{"formula": "monoclinic ordered Mg0.25Zn0.75Se0.5Te0.5", "sg": "C2, #5", "xc": "r2SCAN", "mean distance from Zn to its 4 nearest neighbours [Å]": 2.561, "mean distance from Mg to its 4 nearest neighbours [Å]": 2.670}
{"formula": "monoclinic Hg4MgZnSeTe5", "sg": "Cm, #8", "xc": "r2SCAN", "mean distance from Zn to its 4 nearest neighbours [Å]": 2.682, "mean distance from Mg to its 4 nearest neighbours [Å]": 2.733}
{"formula": "MgZn3S2SeTe", "sg": "Pm", "xc": "r2SCAN", "mean distance from Zn to its 4 nearest neighbours [Å]": 2.458, "mean distance from Mg to its 4 nearest neighbours [Å]": 2.554}
{"formula": "orthorhombic ordered Mg0.25Zn0.75Se", "sg": "Amm2, #38", "xc": "r2SCAN", "mean distance from Zn to its 4 nearest neighbours [Å]": 2.469}
{"formula": "monoclinic ordered Mg0.5Zn0.5S0.5Se0.25Te0.25", "sg": "Pm, #6", "xc": "r2SCAN", "mean distance from Zn to its 4 nearest neighbours [Å]": 2.450, "mean distance from Mg to its 4 nearest neighbours [Å]": 2.576}
{"formula": "orthorhombic ordered CsAuZn0.5Hg0.5Te2", "sg": "C222, #21", "xc": "r2SCAN", "mean distance from Zn to its 4 nearest neighbours [Å]": 2.707}